1. (110) surface of molybdenum with a 2×1 superstructure of oxygen in threefold hollows at half-monolayer coverage, surface Mo atom (bonded to O and 10 Mo, and to N of the adsorbate; 1.1 Å below the adsorbate-free surface's top heavy atom; one of 2 alike) beside intact adsorbed N2H4, coverage 0.89 per nm²: r2SCAN ΔSCF on r2SCAN+rVV10 geometries Mo 3d5/2 binding energy (referenced to the Fermi level, calibrated to one measured line) 228.03 eV, XPS chemical shift of Mo 3d5/2 from the substrate component 0.13 eV, Mo 3d5/2 initial-state shift vs. the substrate line 0.28 eV, final-state (screening) contribution to the Mo 3d5/2 binding energy shift from the substrate line -0.15 eV